Simulation summary

Calculations on MnFeCo20Cu2 (space group Amm2) with DFT (r2SCAN) yield a magnetic moment of 1.7 μB per atom.
With DFT (PBEsol), we obtain for the rubidium cobalt fluoride Rb2CoF4 (space group No. 139) (spins alternating (110) planes) a magnetic moment of 0.0 μB per atom.
Calculations on the copper manganese selenide CuMn2Se4 (space group No. 227) (spins up-up-down-down) with DFT (PBEsol) yield a magnetic moment of 0.0 μB per atom.
Calculations on intermetallic Fe2Pt (space group No. 12) with DFT (r2SCAN) yield a magnetic moment of 2.1 μB per atom.
With WC, we obtain for MgTaCo2 (space group Fm-3m) (on the lattice of MgZrCo2) a magnetic moment of 0.2 μB per atom.
With DFT (PBEsol), we obtain for intermetallic Fe2Pd5 (space group No. 15) (-2.4% uniaxial strain along [010]) a magnetic moment of 1.1 μB per atom.
With OFR2, we obtain for MnRh2SO8 (space group P2/m) a magnetic moment of 0.2 μB per atom.
Calculations on the barium ruthenium niobium oxide Ba2RuNbO6 (space group No. 139) with hybrid DFT (HSE06) yield a magnetic moment of 0.1 μB per atom.
With DFT (PBEsol), we obtain for intermetallic FeCoPd5 (space group No. 160) a magnetic moment of 0.9 μB per atom.
With DFT-LDA, we obtain for intermetallic VRuCoNi (space group No. 47) (on the lattice of VRuCoPt) a magnetic moment of 0.2 μB per atom.
Calculations on intermetallic ZrRuFeAl (space group No. 216) with TM yield a magnetic moment of 0.2 μB per atom.
Calculations on CaFeTeO6 (space group P312) (spins up-up-down) with LDA+U yield a magnetic moment of 0.1 μB per atom.
Calculations on intermetallic TaMn2Ga (space group No. 123) (+3.6% biaxial strain in the (001) plane) with DFT-LDA yield a magnetic moment of 0.4 μB per atom.
With DFT (PBEsol), we obtain for intermetallic IrNiPd4 (space group No. 38) a magnetic moment of 0.3 μB per atom.
With DFT (r2SCAN), we obtain for the iron cobalt silicide FeCo3Si2 (space group No. 12) (C2/m order with 41% unlike pairs) a magnetic moment of 0.9 μB per atom.
With DFT (r2SCAN), we obtain for VFe2Pd6 (space group Fmmm) (-1% uniaxial strain along [001]) (remark: doubtful) a magnetic moment of 0.6 μB per atom.